First-principles data

Ba2Au3InSn4 (No. 115)
functional: DFT (r2SCAN)
width of hyperbolic range: 0.00 eV
mean interband ε2 from 800 to 2500 nm: 23